GGA-PBEsol gives CrFe3 (No. 221) (remark: doubtful) an electronic density of states near the Fermi level (within about 0.2 eV) of 1.005 states/eV per atom, a mean Fermi velocity ⟨vF⟩ of 3.352 10⁵ m/s, a spin polarization near the Fermi level of -41.85 %, a VRH shear modulus G of 150.3 GPa, a Young's modulus E in the Hill approximation of 369.6 GPa and an elastic tensor component C11 of 354.1 GPa.
r²SCAN predicts that Fe4V3 (No. 139) (-2% biaxial strain in the (001) plane) (remark: doubtful) has an electronic density of states near the Fermi level (within about 0.2 eV) of 0.451 states/eV per atom, a spin polarization near the Fermi level of -1.14 % and a maximum local spin moment of 2.340 Bohr magnetons.